First-principles data

| formula | symmetry | case | functional | result |
|---|---|---|---|---|
| β-KBiS$_2$ | - | (10-17) surface plane | r2SCAN | surface energy 0.34 J/m^2 |
| cesium indium iodide (Cs$_4$InI$_5$) | I4, no. 79 | - | r2SCAN+rVV10 | volume 53.2 A^3/atom |